Computed values

Crystal; Theory; Remark; Result
film of tetragonal NbAs(001) on hexagonal Nb3S4(11-20); r2SCAN+rVV10; the work of separation and contact potential missed their lab checks; "work of separation 0.72 J/m²; contact potential -0.29 eV"
film of cubic Bi4Si3O12(100) on tetragonal CaMoO4(001); r2SCAN+rVV10; -; "work of separation 0.56 J/m²; interface dipole -0.31 eV"